Computed values

compound & functional & remark & ΔHr(T = 298 K) [kJ mol⁻¹] \\
\hline
homogeneous gas reaction of MoO₂Br₂ with CO yielding MoOBr₂ and CO₂ by transfer of an oxygen atom & r2SCAN-D4//ωB97X-D3(BJ) & the same calculation in ωB97M-V missed its lab check on transition metals' reaction enthalpies & 52.0 \\